First-principles data

At the the study of doping limits (r2SCAN, against HSE06's band edges) level, Tm2O2Se (P-3m1) shows an n-type Fermi-level pinning position below the conduction band edge of -0.63 eV and a p-type doping limit relative to the valence band maximum of -0.59 eV.

At the the study of doping limits (r2SCAN+rVV10, against HSE06's band edges) level, Bi3O2Se3 (I4/mmm) shows an n-type Fermi-level pinning position below the conduction band edge of 0.40 eV and a p-type doping limit relative to the valence band maximum of -0.09 eV.